Calculations on BaIn2Se4 in I422 with BEEF-vdW yield a V/N of 33.2 Å^3/atom.